Computed values

| Crystal | Space group | Case | Functional | Result |
|---|---|---|---|---|
| Hf2 Re1 S3 Se3 | Cm, no. 8 | +1% isotropic strain within the (001) plane | r2SCAN+D3(BJ) | unit-cell parameter a 13.00 Å; length of lattice vector b 3.457 Å; c-axis lattice parameter 10.22 Å; mass per unit volume 7.316 g/cm3; mean nearest-neighbour (NN) spacing 2.515 Å; shortest S–X distance (X in the first shell) 2.429 Å |
| Re1 Se4 V1 | Cm, no. 8 | at 6 GPa | r2SCAN+D3(BJ) | unit-cell parameter a 12.22 Å; length of lattice vector b 3.200 Å; c-axis lattice parameter 5.744 Å; mass per unit volume 8.386 g/cm3; mean nearest-neighbour (NN) spacing 2.457 Å; shortest Se–X distance (X in the first shell) 2.416 Å |
| Ru3OsTe4Se4 | C2/m | -0.75% uniaxial strain along [100] | r²SCAN | unit-cell parameter a 10.24 Å; length of lattice vector b 7.882 Å; c-axis lattice parameter 7.860 Å; mass per unit volume 8.714 g/cm3; mean nearest-neighbour (NN) spacing 2.538 Å; shortest Os–X distance (X in the first shell) 2.502 Å |
| O6 Pd2 Zr1 | P-31m, no. 162 | - | HSE06 | unit-cell parameter a 5.060 Å; c-axis lattice parameter 4.529 Å; mass per unit volume 6.614 g/cm3; mean nearest-neighbour (NN) spacing 1.989 Å |